## GdAsTe in Pnma
r2SCAN+rVV10 results
compression modulus: 70 GPa

## tetragonal Hf2ZrNi2 in No. 127
r2SCAN results
reflectivity (450 nm): 50 %
reflectivity (550 nm): 60 %
reflectivity (633 nm): 61 %
reflectivity (650 nm): 61 %